Simulation summary

Crystal & Symmetry & System & Method & Remark & CBM effective mass [m_e] \\
\hline
Pb6Zn4Se2TeS7 & Pm & - & PBEsol & doubtful & 0.26 \\
C8H8I4 & P21/c & +3% uniaxial strain along [010], other dimensions held & r2SCAN+D3(BJ) & - & 1.84 \\